DFT results

* Nb₃B₄ (#71): RPBE + Boltzmann transport (remark: the same calculation in r2SCAN missed its lab check) electron-phonon resistivity at 295 K along [100] 8.29 μΩ-cm, b-axis phonon-limited resistivity at 295 K 10.9 μΩ-cm, phonon-limited electrical resistivity along c at 295 K 11.8 μΩ-cm, ρ_ph,avg at 295 K (average over directions) 10.1 μΩ-cm
* Heusler Ni₂HfAl (#225): RPBE + Boltzmann transport (remark: the same calculation in r2SCAN missed its lab check) phonon-limited electrical resistivity at 295 K 36.2 μΩ-cm, phonon-limited electrical resistivity at 373 K 46.1 μΩ-cm